CuMg$_{14}$VO$_{16}$ (space group Pmmm) was studied in r²SCAN+U, where its Cu 3d PDOS per atom integrated over occupied states equals 9.6, its E$_{F}$-referenced center of mass of the occupied Cu 3d partial DOS equals -1.96 eV, its V 3d PDOS per atom integrated over occupied states equals 3.3, its E$_{F}$-referenced center of mass of the occupied V 3d partial DOS equals -2.50 eV, its O 2p PDOS per atom integrated over occupied states equals 5.5 and its E$_{F}$-referenced center of mass of the occupied O 2p partial DOS equals -5.04 eV. Sc$_{6}$SiSe$_{3}$S$_{2}$ (space group C2/m) was studied in DFT (r2SCAN), where its second-order elastic constant C$_{46}$ equals 20.1 GPa. YAgZnGa$_{2}$ (space group I$\bar{4}$m2) was studied in DFT (r2SCAN), where its volume per atom equals 18.8 Å^3/atom. Within r²SCAN+rVV10, PbIrF$_{7}$ (space group P$\bar{1}$) is found to have an avg. Bader vol. (Pb) of 20.7 Å^3, an avg. Bader vol. (Ir) of 10.6 Å^3 and an avg. Bader vol. (F) of 12.6 Å^3. Within r²SCAN+U shifted to the HSE06 gap, CoMnAlO4 (space group P4122) is found to have a real part of the refractive index at 589 nm with the electric field perpendicular to c of 2.21 and a refractive index n in the crystallographic c direction at λ = 589 nm of 2.20. MgPt$_{7}$As$_{2}$ (space group I4/mmm) was studied in DFT (r2SCAN), where its abs(C$_{Q}$) for As equals 8.22 MHz and its highest ν$_{NQR}$(As) equals 4.11 MHz. Zr$_{6}$Bi$_{2}$P (space group P$\bar{6}$2m) was studied in DFT (r2SCAN), where its imaginary part of the interband dielectric function at 3 eV equals 13 and its imaginary part of the interband dielectric function at 5 eV equals 7.7. Ba$_{2}$Mg$_{3}$Zn (space group R$\bar{3}$m) was studied in DFT (r2SCAN), where its hyperbolic bandwidth equals 0.00 eV and its average interband dielectric loss factor ε″ over the 800–2500 nm band equals 41. La$_{2}$ZrN$_{2}$Te$_{2}$ (space group I4/mmm) was studied in DFT (r2SCAN), where its lanthanum electric field gradient (V$_{zz}$) equals 7.54 ×10²¹ V/m², its (V$_{xx}$ − V$_{yy}$)/V$_{zz}$ at the La site equals 0.00, its abs(C$_{Q}$) for La equals 37.6 MHz, its highest ν$_{NQR}$(La) equals 8.05 MHz, its zirconium electric field gradient (V$_{zz}$) equals 27.0 ×10²¹ V/m² and its (V$_{xx}$ − V$_{yy}$)/V$_{zz}$ at the Zr site equals 0.00. Within DFT (r2SCAN), ScRu$_{4}$Sn$_{6}$ (space group I$\bar{4}$2m) is found to have a ħω_p of 1.49 eV, a root mean square (RMS) electron velocity on the Fermi surface of 1.55 ×10⁵ m/s, a figure of merit ρ$_{0λ}$ of 39.1 ×10⁻¹⁶ Ω m², a lowest plasma frequency ω$_{p}$ of 1.38 eV, a largest intraband plasma frequency of 1.55 eV and a resistivity–mean free path product along the best axis of 38.3 ×10⁻¹⁶ Ω m². Within DFT (r2SCAN), Cu$_{3}$AlSe$_{4}$ (space group I$\bar{4}$2m) is found to have an unscreened Drude plasma energy of 3.34 eV, a lowest plasmon frequency of 1.91 eV, an above-plasmon transparency window width of 0.33 eV, a fraction of incident sunlight absorbed by an opaque specimen of 52 %, a fraction of daylight transmitted by a 10-nm-thick film of 89 % and a hyperbolic bandwidth of 0.00 eV. Within DFT (r2SCAN), ScCu2As2 (space group P-3m1) is found to have a worst-axis ρ$_{0λ}$ of 13.8 ×10⁻¹⁶ Ω m². Within r²SCAN shifted to the HSE06 gap, SrLaTa$_{2}$O$_{3}$N$_{3}$ (space group P1) is found to have a refractive index at 589 nm for light polarized at 39° to b of 2.50, a refractive index at 34° from [001] at a wavelength of 589 nm of 2.92 and an index of refraction at 49° to the a-axis for a wavelength of 589 nm of 2.98. Within DFT (r2SCAN), Ta$_{3}$Fe$_{5}$B$_{2}$ (space group P4/mbm) is found to have a magnetization M of 0.04 Bohr magnetons per atom. CsRb14Tl27 (space group P-62m) was studied in DFT (r2SCAN), where its formation enthalpy equals -0.17 eV per atom. Within r²SCAN+rVV10, Rb$_{3}$Ge$_{2}$Br$_{7}$ (space group P2$_{1}$/c) is found to have a hole effective mass at 4° from the a axis of 2.8 m₀, a hole effective mass at 4 degrees from the direction perpendicular to the ab plane of 3.9 m₀ and a m$_{h}$* (∥ b) of 4.1 m₀. Within DFT (r2SCAN), LaAg$_{2}$SnGe (space group I4mm) is found to have a colour parameter L* of 76, a CIELAB red-green coordinate a* of -1, a color parameter b* of 0.00 and a colour coordinate C* (CIELAB) of 1. Within r²SCAN+U, V$_{3}$O$_{4}$F$_{2}$ (space group Pc) is found to have a volume per atom of 10.6 Å^3/atom. La$_{3}$NiGa$_{3}$Sn$_{2}$ (space group P$\bar{6}$2m) was studied in DFT (r2SCAN), where its volume per atom equals 24.6 Å^3/atom. Within r²SCAN + spin-orbit coupling, K$_{3}$Cr(PO$_{4}$)$_{2}$ (space group C2/m) is found to have a magnetocrystalline anisotropy constant of 0.033 MJ/m³ and a magnetic anisotropy energy (MAE) of 0.038 meV per magnetic atom. Within DFT (r2SCAN), Ti$_{2}$MnFe$_{3}$ (space group P6$_{3}$/mmc) is found to have an avg. Bader vol. (Ti) of 11.1 Å^3, an avg. Bader vol. (Mn) of 14.4 Å^3 and an avg. Bader vol. (Fe) of 14.8 Å^3. Within DFT (r2SCAN), Mg$_{6}$PtAg (space group R$\bar{3}$m) is found to have a Pt 5d PDOS per atom integrated over occupied states of 9.5, an E$_{F}$-referenced center of mass of the occupied Pt 5d partial DOS of -3.30 eV, an Ag 4d PDOS per atom integrated over occupied states of 9.9 and an E$_{F}$-referenced center of mass of the occupied Ag 4d partial DOS of -5.41 eV. CuSBr (space group P$\bar{3}$m1) was studied in r²SCAN+rVV10, where its Cu 3d PDOS per atom integrated over occupied states equals 9.6, its E$_{F}$-referenced center of mass of the occupied Cu 3d partial DOS equals -2.46 eV, its S 3p PDOS per atom integrated over occupied states equals 4.3, its Br 4p PDOS per atom integrated over occupied states equals 5.4 and its E$_{F}$-referenced center of mass of the occupied Br 4p partial DOS equals -2.92 eV. Within DFT (r2SCAN), RbEu(NH2)3 (space group C2/c) is found to have a volume per atom of 12.8 Å^3/atom.